Computed values

| formula | symmetry | system | method | cleavage energy [J/m2] |
|---|---|---|---|---|
| H2CuSO5 | P-1 | sheet, 2 layers | SevenNet-l3i5+D3(BJ) (machine-learned potential) | 0.9 |
| t-barium tetrafluorostannate | - | nanosheet, 2-layer slab | PET-OMat-S+D3(BJ) (machine-learned potential) | 0.3 |